Calculated properties

CH3CH2CH2 on Ni-terminated delta-Ni2Si(100) (axes b < a < c) by optB88-vdW//rev-vdW-DF2 (remark: the same calculation in rev-vdW-DF2 missed its lab check) -> ΔEf [CH4(g)/H2(g) reference] 1.44 eV